| Compound | Symmetry | Case | Functional | Result |
|---|---|---|---|---|
| HgAg2GeS4 | Pmn2_1, #31 | lattice parameters set to Ag2HgGeSe4 values | mBEEF | onset of strong absorption (10 per μm) 2.021 eV; reflectance at 589 nm 25.12 %; refractive index at 589 nm 2.904; extinction coefficient at 589 nm 0.523; refractive index at 193 nm 2.313; extinction coefficient at 193 nm 1.353 |
| ZnMgSeTe | Pmm2, #25 | - | LAK | formation energy -0.94 eV/atom |
| Pd3Ba2O5 | Cmmm, #65 | - | GGA-PBEsol | formation energy -1.38 eV/atom |
| IrY4Se3 | Cmmm, #65 | - | r²SCAN | calculated band gap 0.00 eV |